{"compound": "Ti5Si3 (pentatitanium trisilicide)", "space_group": "P63/mcm, #193", "system": "Mn5Si3-type, (01-10)[2-1-10] shear, other stress components relaxed", "method": "DFT-r2SCAN", "remark": "not checked against measurements; run without spin, though a magnetic state lies lower at the highest stress", "engineering shear strain at the peak stress [%]": 28}